Calculated properties

DFT (r2SCAN) predicts that a neutral Hf interstitial in Hf5Pt3 [P63/mcm] (32-atom cell, Hf-rich) has a formation energy E<sub>f</sub> of 3.33 eV.
hybrid DFT (HSE06) gives the (010) surface plane of CdPb<sub>2</sub>SSe<sub>2</sub> [Imm2] (8.9 Å film) an E<sub>vac</sub> − E<sub>VBM</sub> of 4.71 eV.
DFT (PBEsol) predicts that Bi<sub>2</sub>In<sub>2</sub>Ba<sub>2</sub>P [C2/m] has a DOS near E<sub>F</sub> (about ±0.4 eV) of 0.320 states/eV per atom.
DFT (PBEsol) predicts that the (10-10) surface plane of Ga<sub>2</sub>Ni<sub>3</sub>Mn [P-3m1] (10.5 Å film) has a magnetic moment per atom of 0.63 Bohr magnetons per atom.
hybrid DFT (HSE06) predicts that a neutral V<sub>Sc</sub> center in Co<sub>3</sub>IrSc<sub>2</sub> [R-3m] (24-atom cell) has a DOS near E<sub>F</sub> (about ±0.4 eV) of 0.357 states/eV per atom, a spin polarization ratio near the Fermi energy of -21.11 %, a total spin moment per cell of 18.55 μB and a maximum local spin moment of 2.050 μB.
AM05 predicts that the (0001) surface plane of Al<sub>2</sub>Nb<sub>2</sub>Ti<sub>3</sub> [R-3m] (13.3 Å film) has a workfunction of 2.85 eV.
hybrid DFT (HSE06) predicts that the (110) surface plane of nickel diselenide [I4<sub>1</sub>/amd] (9.7 Å film) (remark: doubtful: it includes the strain energy of another functional's geometry) has a surface energy per unit area of 0.36 J/m^2.
PET-OMat-S+D3(BJ) (machine-learned potential) predicts that a neutral He interstitial in Yb2RuH6 [Fm-3m] (36-atom cell, from the pure elements) has a formation energy E<sub>f</sub> of 1.12 eV.
PET-MAD-S 1.6 (machine-learned potential) predicts that RhZrAs [F-43m] has a polycrystalline longitudinal elastic wave velocity v<sub>l</sub> of 5.234 km/s, a transverse elastic wave velocity in the polycrystal of 2.570 km/s and an elastic-constant Debye temperature T<sub>D</sub> of 322.9 K.
rVV10 gives a neutral H<sub>i</sub> center in AlBr<sub>4</sub> [P-1] (30-atom cell) a total spin moment per cell of 1 μB and a maximum local spin moment of 0.773 μB.
DFT (r2SCAN) predicts that a neutral V<sub>Sc</sub> center in Hf<sub>3</sub>Sc<sub>2</sub>YN<sub>6</sub> [C2/m] (36-atom cell) has a DOS near E<sub>F</sub> (about ±0.4 eV) of 0.200 states/eV per atom.
DFT (PBEsol) gives AlInLa [P-6m2] a DOS near E<sub>F</sub> (about ±0.2 eV) of 0.526 states/eV per atom, a mean magnitude of the group velocity on the Fermi surface of 4.887 10⁵ m/s, a Hill shear modulus of 42.70 GPa, a Hill Young's modulus E<sub>H</sub> of 104.6 GPa, a second-order elastic constant C<sub>11</sub> of 140.3 GPa and a second-order elastic constant C<sub>12</sub> of 32.55 GPa.